intermetallic Sc<sub>3</sub>HfZr<sub>2</sub>Ni<sub>6</sub> (C2/m, #12) | PET-OMat-S (machine-learned potential) (remark: doubtful: the cell and its end members may not have kept one structure) | energy of mixing from ScZrNi2 and ScHfNi2 in the P4/mmm structure -1.085 meV/atom